First-principles data

rev-vdW-DF2 gives the band of the Si-H stretch of SiH bonded to three Si (one mode per cell) at the reacting site before the step SiH3CH3(g) → SiH2CH3* + H* (at two bonded surface atoms (bare Si and bare Si)) on H-terminated Si(110) (apart from the reaction site) (in-plane cell area of 1.3 nm²) (remark: not checked against measurements) an integrated IR absorption intensity per cell, polarised along the surface normal of 7.8 km/mol.
optB88-vdW//rev-vdW-DF2 predicts that the formation of Ni(CH₃C(O)CHC(CH₂)O)(acac)* and OH* from Ni(acac)2* and O* on Ni(111) (acac: acetylacetonate) (remark: the same calculation in rev-vdW-DF2 missed its lab check; the barrier may be too low, as DFT didn't follow the whole path) has an activation barrier from reactants adsorbed at infinite separation of 0.79 eV.
r²SCAN on HSE06 geometries predicts that the fluorine-fluorine pair (FO–FO) in alpha-quartz silica (No. 154) (charge +1, spin 1/2, about C1 symmetry, nucleus: F with 1 Si at 1.59 Å, part of the defect, 2.68 Å from the atom with the most spin) (remark: this charge is never the stable one; in a test radical the isotropic part was over 25% off the all-electron value) has a ¹⁹F isotropic hyperfine interaction A_iso of 518 MHz and an anisotropic hf coupling A_aniso of ¹⁹F (A∥ = A_iso + 2A_aniso) of 177 MHz.
r²SCAN+rVV10 gives the reaction O-GaMe2* + H2O → O-GaMe(OH)* + CH4 (co-reactant's ligand exchange; following O-H* + GaMe3 → O-GaMe2* + CH4; the grafted Ga is bonded to two O of the surface) on amorphous InGaZnO4 with 6.9 OH per nm² (1.16 nm² cell) (remark: one patch of a glass that a learned potential made; other bonds change too) an interatomic distance of the newly created Ga-O bond in the reaction product of 1.95 Å.
BEEF-vdW on rescaled rev-vdW-DF2 geometries gives C in place of one Ir atom 0.6 Å below the Si-terminated IrSi(011) surface (axes b < a < c, C relaxes off the site) (remark: the same calculation in rev-vdW-DF2 missed its lab check on pure metals; reference state: a whole plane shifted sideways, so it may depend on the slab's size) a segregation energy relative to the equivalent site 3.5 Å below the surface (negative if this site is favored) of -0.22 eV.
RPBE//r²SCAN+rVV10 predicts that the reaction SiH3CH3(g) → SiH2CH3* + H* (dissociative adsorption; SiH2CH3 goes to the Ge atom and H to the Si atom) at the two atoms of one dimer (bare Si and bare Ge) on 2×1 reconstruction of the clean Si(001) surface (A = 2.36 nm² per surface cell) (remark: r2SCAN+rVV10 missed its lab check on barriers) has an activation energy from the adsorbed state of 0.36 eV, a relative energy of the transition state (zero = separated reactants) of 0.40 eV, a reverse barrier of 1.68 eV and a max(Ej − Ei) over all states i and later states j of the reaction path of 0.40 eV.
ωB97M-V/SMD//B3LYP-D4 with 12 explicit outer waters predicts that the aqueous species Pt(OH)₅(H₂O)⁻ (octahedrally coordinated, singlet spin state) has a mean sum of IAO partial charges on the outer water molecules of -0.48 e.
DFT (PBEsol) gives (Ba, Mo)-codoped t-ZrO₂ (P42/nmc) with dopants on 6.25% and 6.25% of cation sites, respectively (stress-free, Zr₂₈Ba₂Mo₂O₆₄ SQS supercell, one configuration) (remark: not checked against measurements; the tetragonal cell is distorted, and is tetragonal only on average) a min(apc, bpc, cpc) of 5.127 Å, a median of the three pseudocubic lattice parameters of 5.159 Å and a largest pseudocubic lattice parameter of 5.227 Å.
RPBE//rev-vdW-DF2 gives O2 adsorbed on Ir(111) precovered with 1.2 (EtCp) per nm² (1.61 nm² cell) (remark: the same calculation in rev-vdW-DF2 missed its lab check on clean surfaces) a chemisorption or physisorption energy (negative if bound) of -0.92 eV.
PW6B95-D3(BJ)//ωB97X-D3(BJ) gives the abstraction reaction MoCl₅ + SiCl₃ → MoCl₄ + SiCl₄ in the gas phase (remark: the same calculation in ωB97M-V missed its lab check on transition metals' reaction enthalpies) a ΔHr(T = 298 K) of -270.0 kJ mol⁻¹.
DFT (r2SCAN) gives the hcp Ru(0001) / 3 atomic planes of Ta-terminated rock-salt TaN(111) / CsCl-type NiAl(110) junction (bottom/middle/top, surface cell ratio 21:16:11, ε_max = 2.9%, in-plane rotation of close-packed rows between adjacent crystals 11° (lower interface), 11° (upper interface)) (remark: an idealized interface) a layer spacing where TaN meets the upper NiAl slab of 2.26 Å, a min. N-Al interatomic distance, TaN/NiAl (top interface) of 3.59 Å, a min. N-Ni interatomic distance, TaN/NiAl (top interface) of 3.48 Å, a min. Ta-Al interatomic distance, TaN/NiAl (top interface) of 2.60 Å and a min. Ta-Ni interatomic distance, TaN/NiAl (top interface) of 2.46 Å.
DFT (r2SCAN) gives a Ga atom (neighbours O at 1.79, 1.85, 1.88 and 1.90 Å; nearest metal Zn at 3.05 Å; 7.38 Å from the defect) at an O vacancy holding one H (charge 0; as H on metal; the missing O was bonded to 2 Ga and 2 Zn; nearest metals Zn at 1.7 Å, Ga at 2.1 Å, Zn at 2.4 Å, Ga at 2.5 Å and Ga at 3.5 Å) in amorphous oxide of Ga and Zn in the atomic ratio 2:1 (remark: a learned potential made the glass; this form is never the stable one in HSE06) a spin-up minus spin-down s-electron count in the atomic PAW sphere of 0.005 electrons, a p-electron spin moment of the atom within its PAW sphere of 0.004 electrons and a d-projected spin population within the atomic PAW sphere of 0.002 electrons.